Simulation summary

Y6Zn3AlGa2 (Immm)
functional: SevenNet-l3i5 (machine-learned potential)
volume: 23.1 Å³/atom